First-principles data

r2SCAN predicts that Ga₂Zn₃Pd₃Ba₃Si (Cm, monoclinic) (remark: doubtful) has a formation energy referenced to the R3m phases of BaPdZnGa and BaPdZnSi of 4.053 meV per atom.